First-principles data

vdW-DF3-opt2 gives TaTe5 [#63] a calculated energy gap of 0.00 eV.
r2SCAN meta-GGA gives DyCu5Ga7 [Imm2] a bulk elastic modulus of 110 GPa.
r2SCAN meta-GGA predicts that the (100) surface of Gd3Zn11 [Immm] has a work function φ of 4.12 eV.
rev-vdW-DF2 gives PdGa8Ge3Br32 [#12] a theoretical density of 4.07 g cm⁻³.
HSEsol gives VP4 [C2/c] a net magnetic moment μ of 0.00 μB per atom.
r²SCAN+U gives TiVO3 [#148] a theoretical density of 4.65 g cm⁻³ and a decomposition energy (negative if stable) of -29 meV atom⁻¹.
r2SCAN meta-GGA gives PtZnBi [#216] a bulk elastic modulus of 105 GPa.
r2SCAN meta-GGA predicts that Zr5Tl2C3 [R-3m] has a G of 91 GPa and a Young's modulus of 223 GPa.
HSE06 hybrid DFT predicts that Fe8HfSe15 [P1] has a calculated energy gap of 0.60 eV.
r2SCAN meta-GGA gives CuCrVS4 [#74] a G of 41 GPa and a Young's modulus of 109 GPa.
r2SCAN meta-GGA predicts that the (110) surface of Sc4MgRh [F-43m] has a surface formation energy of 1.28 J m-2.
the study of a defect (r²SCAN+rVV10, against HSE06's band edges) predicts that the cadmium self-interstitial (Cd_i) in Cu2CdGeTe2Se2 [#5] has a ΔE_f of the defect at midgap under optimal growth conditions for its formation of 2.25 eV and an interstitial formation energy at mid-gap (elemental reference) of 1.30 eV.
r2SCAN meta-GGA predicts that a (111)-oriented L12 TiCo3 surface [#221] (remark: on (111), O next to Ti, H to Co and Ti) has a DFT-r2SCAN reaction barrier for H2O dissociation from the adsorbed molecular precursor of 0.35 eV and a TS energy for H2O bond scission calculated with the r2SCAN meta-GGA of -0.59 eV.
HSE06 hybrid DFT gives K2Zn4Mn2Si4O15 [Imm2] a maximum local magnetic moment of 4.03 Bohr magnetons, a μ_0M_s of 0.00 T and an energy by which FM order is favored over the best competing order of -46 meV per magnetic atom.
r2SCAN meta-GGA gives a (110)-oriented Sc12Ni5Al surface [#71] (remark: on (110), next to Sc) a DFT-r2SCAN reaction barrier for CH4 dissociation starting from the free molecule and clean surface of 0.422 eV, a DFT-r2SCAN reaction barrier for CH4 dissociation from the adsorbed molecular precursor of 0.66 eV and a TS energy for CH4 bond scission calculated with the r2SCAN meta-GGA of 0.42 eV.
r2SCAN meta-GGA gives a (010)-oriented Ba7MgW8O32 surface [#1] a surface formation energy of 0.37 J m-2.
r2SCAN meta-GGA gives a (120)-oriented Ti5Ru6Al surface [#71] a work function φ of 3.85 eV.
r²SCAN+rVV10 gives SrCa2Pt [Cmcm] a net magnetic moment μ of 0.00 μB per atom.
r²SCAN+rVV10 gives a neutral Te vacancy in BaTeSe2 [Pm] a total magnetic moment difference (cell with one vacancy minus perfect cell) of 0.00 Bohr magnetons.
r2SCAN meta-GGA predicts that CsC2N5 [C2/c] has a net magnetic moment μ of 0.00 μB per atom.
an optimally tuned hybrid (PBE-based) predicts that pyrochlore La2Sn2O7 has a tuned short-range exact-exchange mixing parameter of 24.2 % and a ⟨r²⟩ − ⟨r⟩² of the Wannier function used for tuning of 1.19 Å².
HSE06+D3 gives CdSbP [#24] a calculated energy gap of 0.48 eV.
r2SCAN meta-GGA predicts that a (211)-oriented PdSi surface [#198] has a surface formation energy of 0.50 J m-2.
r2SCAN meta-GGA gives rutile FeO2 a formation energy from the elements of -1.42 eV per atom.